First-principles data

the gas-phase dissociative ionization e⁻ + GaMe2(OAc) → GaMe(OAc)⁺ + CH3 + 2 e⁻ was studied in CCSD(T)//ωB97X-D3(BJ) (remark: not checked against measurements), where its 0 K thermochemical limit for the reaction equals 9.73 eV.

Within B2GP-PLYP-D3(BJ)//ωB97X-D3(BJ), the gas-phase dissociative electron attachment e⁻ + La(NH2)(OEt)2 → La(OEt)2⁻ + NH2 (remark: not checked against measurements) is found to have a 0 K thermochemical limit for the reaction of 3.18 eV.

Within r2SCAN-D4//ωB97X-D3(BJ), the gas-phase ion-pair formation e⁻ + CoCp(CO)(OH2) → CoCp(OH2)⁻ (rearranged) + CO⁺ + e⁻ (remark: not checked against measurements; a ground state's spin is unsure) is found to have a 0 K thermochemical limit for the reaction of 14.04 eV.

the gas-phase dissociative electron attachment e⁻ + SePhCl → SePh⁻ + Cl was studied in PBE0-D3(BJ)//ωB97X-D3(BJ) (remark: not checked against measurements), where its 0 K thermochemical limit for the reaction equals 0.34 eV.